Compound & Space group & System & Method & Remark & Result & observed \\
\hline
CoO8Cl2 & - & Br substituting for Cl in a sheet, 1 in 6 & r2SCAN+rVV10 & - & calculated widest gap near the Fermi level 1.836 eV; calculated gap between filled and empty levels 1.836 eV & - \\
rhombohedral Na$_2$TaBiO$_6$ & R3 & lead-for-sodium substitution (Pb$_{\mathrm{Na}}$) (site 2 of 2), 1/8 substitution & HSE06 hybrid DFT & doubtful & calculated widest gap near the Fermi level 1.347 eV & - \\
YGa6AlN8 & P-42m & neutral Al interstitial, 32-atom cell & r2SCAN meta-GGA & doubtful: two programs disagree under PBEsol & calculated widest gap near the Fermi level 0.704 eV & - \\
LiZnCl$_3$ & - & neutral chlorine monovacancy (V$_{\mathrm{Cl}}$) (4-fold site) in a sheet, 40 atoms per supercell & HISS & - & calculated widest gap near the Fermi level 3.559 eV; calculated gap between filled and empty levels 2.212 eV; net spin moment of the cell 1 μB; largest spin moment on one atom 0.232 μB & - \\
orthorhombic GaAl$_6$P$_2$As$_5$ & Imm2 & neutral arsenic monovacancy (V$_{\mathrm{As}}$) (site 1 of 5), 28 atoms per supercell & HSE06 hybrid DFT & - & calculated widest gap near the Fermi level 0.980 eV; calculated gap between filled and empty levels 0.000 eV & - \\
rhombohedral yttrium scandate & R3 & - & DFT-LDA & - & calculated widest gap near the Fermi level 4.210 eV; calculated gap between filled and empty levels 4.210 eV & YScO3 (amorphous): band gap = 6.0 eV (film) \\
Mg2SiO4 & Fd-3m & Co substituting for Si, 1 in 8 & r2SCAN+rVV10 & - & calculated widest gap near the Fermi level 3.162 eV; calculated gap between filled and empty levels 1.659 eV & undoped Mg2SiO4 (forsterite, Pnma): optical gap = 7.5 eV (single crystal, onset of absorption, possibly excitonic, band gap may be higher, optical transmission) \\
monoclinic Cd$_2$Hg$_2$Zn$_3$Te$_7$ & Cm & arsenic-for-tellurium substitution (As$_{\mathrm{Te}}$) (site 2 of 7), 1/21 substitution & HSE06 hybrid DFT & doubtful & calculated widest gap near the Fermi level 0.942 eV & - \\